First-principles data

At the r²SCAN level, NbFeGe [P-62m] shows a maximum local magnetic moment of 2.47 Bohr magnetons, a net magnetization of 0.00 T, an absolute DOS spin polarization at EF of 0.00 % and an energy of the lowest non-ferromagnetic order relative to the ferromagnetic state of -141 meV per magnetic atom.
At the HSE level, Li2Mg3Si2 [R3m] shows a ΔHf of -0.23 eV atom⁻¹.
According to r²SCAN, a (112) slab of Ca2LaCuF8 [I4/mmm] has a surface formation energy of 0.45 J/m^2.
At the Boltzmann equation in r2SCAN+rVV10 level, In5P3S3 [Pmm2] shows a r2SCAN BTE coherent share of κ_lat at 300 K of 1.52 %, a r2SCAN Boltzmann-transport lattice thermal conductivity anisotropy (highest/lowest direction) at 300 K of 2.39, a lattice contribution to the thermal conductivity along the least conducting axis at 300 K, calculated by solving the BTE with the r²SCAN functional of 3.52 W/m-K, an average phonon linewidth-to-frequency ratio at 300 K from the Boltzmann transport equation with r2SCAN of 1.21 %, a lattice thermal conductivity (κxx + κyy + κzz)/3 at 300 K (r2SCAN, BTE) of 5.61 W/m-K and a direction-averaged lattice thermal conductivity κL for 20 nm grains at 300 K from dispersion-corrected r2SCAN of 1.878 W/m-K.
At the r²SCAN level, a (210) slab of ordered Ti2Ga2.5Al0.5 [P4/m] shows an E_vac − EF of 4.35 eV.
According to r²SCAN, Lu2IrGe2 [C2/m] has a mass per unit volume of 11.69 g/cm3, a decomposition energy (negative if stable) of -6 meV/atom, a cohesive energy (E_coh) of 5.68 eV atom⁻¹ and a density of states at the Fermi level of 0.36 per eV per atom.
At the Boltzmann equation in r2SCAN level, Cu2MnGeS4 [Pmn21] shows a r2SCAN BTE coherent share of κ_lat at 300 K of 2.91 % and an average phonon linewidth-to-frequency ratio at 300 K from the Boltzmann transport equation with r2SCAN of 2.83 %.
According to r²SCAN, MnP-type RhSi has a degree of cancellation of the positive thermal expansivity contribution by negative-γ phonon modes at T = 300 K (r2SCAN meta-GGA) of 0.00 %, an orientationally averaged coefficient of linear thermal expansion αL at 300 K from fully quasiharmonic r²SCAN calculations of 9.2 ppm/°C and a product of the modulus of elasticity E and the squared mean coefficient of linear thermal expansion at 300 K from r²SCAN of 20.6 J/(m³ K²).
According to r²SCAN, SrCdGe [Pnma] has a magnetic moment per atom of 0.00 Bohr magnetons per atom.
At the r2SCAN+U level, Ba2CuTeO6 [I4/mmm] shows a magnetic moment per atom of 0.00 Bohr magnetons per atom.
At the an independent-particle absorption spectrum (r2SCAN, shifted to HSE06's gap) level, Bi2MoO6 [Pca21] (gap: HSE06, wavelength: 589, thickness: 500) shows a calculated absorption onset offset E_onset − Eg of 0.34 eV, an index of refraction n for 589 nm light of 2.47 and a birefringence at 589 nm of 0.111.
According to r²SCAN, Hf4PdCu [P4/mmm] has a modulus of rigidity (G) of 51 GPa and a Young modulus of 136 GPa.
According to r²SCAN, LiHg2GaS4 [I-42m] has a B0 of 51 GPa.
At the r²SCAN level, Zr6Ti12O [R-3m] shows an electrical resistivity due to phonon scattering at 300 K in the direction of highest conductivity (r²SCAN plus any spin-orbit coupling correction) of 102.51 μΩ cm.
According to r²SCAN, a (100) slab of ordered BaHf0.5Ti0.5O3 [Fm-3m] has a surface formation energy of 1.20 J/m^2.
At the r²SCAN level, a (011) slab of MgTeO4 [P21/c] shows a surface formation energy of 1.08 J/m^2.
At the r²SCAN level, La3HfSb5 [P63/mcm] shows a V/N of 28.8 A^3/atom.
At the r2SCAN+U level, MgV4O10 [P-1] shows a lowest optical phonon frequency of 104 cm^-1.
According to PBE0, stillwellite-type BaBPO5 has a calculated E_gap of 8.28 eV.
According to r²SCAN, a (105) slab of Pd4Cu3Al2 [I4/mmm] has a surface formation energy of 1.71 J/m^2.
At the r2SCAN+rVV10 level, the (101) surface of MgCdSn2As4 [I-4] (remark: may be polar) shows a surface formation energy of 0.87 J/m^2.
According to r2SCAN+rVV10, Y8C3N [R-3m] has a maximum local magnetic moment of 0.04 Bohr magnetons, a net magnetization of 0.06 T and an absolute DOS spin polarization at EF of 4 %.
At the r²SCAN level, a (510) slab of TiW4 [C2/m] shows a surface formation energy of 3.19 J/m^2.
At the r2SCAN+rVV10 level, CdSbS2Br [C2/m] shows a ΔHf of -0.65 eV atom⁻¹.
According to r²SCAN, MnRhZn6 [P4/mmm] has a magnetic moment per atom of 0.00 Bohr magnetons per atom.
At the r²SCAN level, the (010) surface of CrB-type ScSi [Cmcm] shows an E_vac − EF of 2.57 eV.
According to Meep, on r2SCAN, Rh2Se3 [Pbcn] has a polarization extinction ratio (PER) of the wire grid at 365 nm of 35.8 dB and a wire-grid transmission for the passed polarisation at 365 nm of 65 %.
According to r²SCAN, a (010) slab of ZnZrN2 [Pna21] has a surface formation energy of 1.63 J/m^2.
According to r2SCAN+U, Mn3Cr(PO4)4 [P1] has a mass per unit volume of 3.68 g/cm3 and a decomposition energy (negative if stable) of 23 meV/atom.
According to r²SCAN, Mn5Co6Al [Cmmm] has a width of the photon-energy range with indefinite permittivity of 0.00 eV, a chroma C* of 6, a lightness index L* of 76, an a* of -2, a color coordinate b* of -5 and a lowest principal plasma energy of 2.70 eV.
According to r2SCAN, quasi-harmonic to first order, rock-salt ZrN [Fm-3m] has a mean linear thermal expansion coefficient at 300 K from r2SCAN of 6.7 ppm/°C, a r²SCAN mean coefficient of linear thermal expansion (CLTE) between 300 and 1000 K of 7.9 ppm/°C, a thermodynamic Gruneisen parameter γth at T = 300 K from the r2SCAN meta-GGA of 1.87 and a constant-volume thermal pressure coefficient at 300 K from the r2SCAN functional of 5.18 MPa/K. In experiments on ZrN (Fm-3m), the linear thermal expansion coefficient is 7.2 10⁻⁶/K (cubic, 293 to 1273 K).
According to r2SCAN+rVV10, AgIn2AsTe2 [I-4m2] has a phonon thermal conductivity κph in the direction where it is highest, from the Boltzmann equation with r2SCAN at 300 K of 2.31 W/m-K and a gain in phonon thermal conductivity at 300 K on removing isotope scattering (r2SCAN with a dispersion correction) of 0.3 %.